Computed values

Crystal; Space group; Theory; Near-Fermi-level density of states (DOS, window half-width ≈ 0.4 eV) [states/eV per atom]
SiTi5; Cmmm, no. 65; GAM; 1.372
Mg3Y6Al2In; Immm; DFT (PBEsol); 0.630